crystal  method  remark  interfacial work of separation [J/m²]
IrO₂(100) (P4₂/mnm) on top of Lu₂WO₆(001) (P2/c)  r2SCAN+rVV10  this method failed a lab check: work of separation  2.46